r²SCAN predicts that the rhombohedral AlB3As4 (11-20) surface (R3m, #160) (3.5 Å thick layer) has a VBM depth below vacuum of 5.74 eV.
LDA predicts that the chalcopyrite AlGaAs2 (110) surface (I-42d, #122) (18.0 Å thick layer) has a VBM depth below vacuum of 5.19 eV.
MS1 gives the tetragonal PbAgSeF (100) surface (P4/nmm, #129) (12.3 Å thick layer) a VBM depth below vacuum of 4.82 eV.
N12 gives a (100) film of Ba2MgF6 (about 8 Å thick (on the ordered crystal's own axes), with Br for the outermost F) a VBM depth below vacuum of 6.31 eV.
HSE06 gives the monoclinic Zn3CdS4 (010) surface (Cm, #8) (3.9 Å thick layer) a VBM depth below vacuum of 6.97 eV.
r2SCAN+D3(BJ) gives a sheet of MgCdI4 (P2/m) (2 layers) a VBM depth below vacuum of 6.61 eV.
r2SCAN+rVV10 gives the orthorhombic Bi2Co2TaSc (100) surface (Pmn21, #31) (4.3 Å thick layer) a VBM depth below vacuum of 4.14 eV.
r2SCAN+SOC gives a 2D sheet of monoclinic Mo3S5Te (Cm, #8) (2-layer slab) (remark: doubtful) a VBM depth below vacuum of 4.62 eV.
r²SCAN predicts that the orthorhombic Sn2BaO3 (001) surface (Imma, #74) (5.1 Å thick layer) has a VBM depth below vacuum of 4.47 eV.
HLE17 predicts that the orthorhombic Ag3AsSe4 (100) surface (Pmn21, #31) (8.0 Å thick layer) has a VBM depth below vacuum of 6.36 eV.
HSE03 predicts that a 2D sheet of rhombohedral Mo2VTaO11 (R3m, #160) (number of layers: 1) (remark: doubtful) has a VBM depth below vacuum of 9.72 eV.
r²SCAN predicts that the monoclinic IrSiTe (100) surface (P21/c, #14) (5.8 Å thick layer) has a VBM depth below vacuum of 5.46 eV.
GAM gives the cubic AlKFr2Cl6 (110) surface (Fm-3m, #225) (11.2 Å thick layer) a VBM depth below vacuum of 6.26 eV.
r²SCAN gives the monoclinic cesium tetrafluoroantimonate (100) surface (C2, #5) (3.8 Å thick layer) a VBM depth below vacuum of 7.08 eV.
r2SCAN+D3(BJ)+SOC predicts that the (11-20) surface of Ga4NP2As (P3m1) (9.3 Å film) (remark: doubtful: the cells may differ in a second way, such as a distortion that only some of them made, so their differences needn't come from the stated change) has a VBM depth below vacuum of 5.21 eV.
TASK gives the (100) surface of InAlO3 (Pnma) (10.5 Å film) a VBM depth below vacuum of 6.80 eV.